Simulation summary

[r²SCAN] MgN4Zr3 [No. 139], dilute Cr impurity: ΔH_sol(Cr) = -0.10 eV, chromium solution energy E_sol at saturation = 0.59 eV, change in crystal volume on incorporating a single chromium impurity = -2.1 Å^3
[r²SCAN] N2Zr3 [No. 167], dilute Cr impurity: ΔH_sol(Cr) = 2.21 eV, chromium solution energy E_sol at saturation = 2.21 eV, change in crystal volume on incorporating a single chromium impurity = -6.1 Å^3